DFT results

| Formula | Symmetry | Functional | Result |
|---|---|---|---|
| tetragonal LaRhSb2 | P4/nmm | r2SCAN+rVV10 | EFG V_zz (La) -4.23 ×10²¹ V/m²; EFG asymmetry parameter η at the La site 0.00; La quadrupolar coupling constant C_Q (absolute value) 21.1 MHz; La NQR frequency ν_NQR (highest line) 4.52 MHz; EFG V_zz (Rh) -1.09 ×10²¹ V/m²; EFG asymmetry parameter η at the Rh site 0.00 |
| triclinic EuSi2O2N2 | P1 | r2SCAN shifted to the HSE06 gap | computed absorption threshold measured from the band-gap energy 0.27 eV; energy at which direct absorption first reaches 10 per micrometre 3.25 eV; coefficient of direct absorption for 589 nm light 0.00 per μm; limiting efficiency of a 0.5-micrometre-thick solar cell based on the direct absorption spectrum 6.2 % |
| monoclinic C12H2Cl2N8O14 | P21/c | r2SCAN+rVV10 | average partial charge on carbon by Bader partitioning 0.42 e; average partial charge on hydrogen by Bader partitioning 0.65 e; average partial charge on oxygen by Bader partitioning -0.54 e; average partial charge on nitrogen by Bader partitioning 0.18 e; average partial charge on chlorine by Bader partitioning -0.07 e |
| cubic Gd2RuGa6 | Fm-3m | r²SCAN | EFG V_zz (Gd) -0.13 ×10²¹ V/m²; EFG asymmetry parameter η at the Gd site 0.00; Gd quadrupolar coupling constant C_Q (absolute value) 4.13 MHz; Gd NQR frequency ν_NQR (highest line) 2.07 MHz; EFG V_zz (Ga) -2.61 ×10²¹ V/m²; EFG asymmetry parameter η at the Ga site 0.00 |
| rhombohedral CoIn(BO3)2 | R-3 | r2SCAN+U | splitting of the top two valence bands 0.10 eV |
| ZrGeSe3S | Cmc21 | r2SCAN+rVV10 | avg. Bader vol. (Zr) 13.0 Å^3; avg. Bader vol. (Ge) 17.7 Å^3; avg. Bader vol. (Se) 29.2 Å^3; avg. Bader vol. (S) 25.8 Å^3 |
| SrCr3O(PO4)3 | P21/m | r2SCAN+U | cell volume per atom 12 Å3/atom |
| La2Pd6P3 | P-62m | r²SCAN | average partial charge on lanthanum by Bader partitioning 1.65 e; average partial charge on palladium by Bader partitioning -0.30 e; average partial charge on phosphorus by Bader partitioning -0.50 e |
| hexagonal WMo2Te4Se2 | P-6m2 | r2SCAN+rVV10 | avg. Bader vol. (W) 15.2 Å^3; avg. Bader vol. (Mo) 15.7 Å^3; avg. Bader vol. (Te) 31.1 Å^3; avg. Bader vol. (Se) 25.5 Å^3 |
| monoclinic RbK2OF | P21/m | r²SCAN | cell volume per atom 22 Å3/atom |
| MgMnAu2 | P4/mmm | r²SCAN | net spin moment 0.0 μ_B/atom |
| RbBe2InF8 | C2/m | r²SCAN | splitting of the top two valence bands 0.00 eV |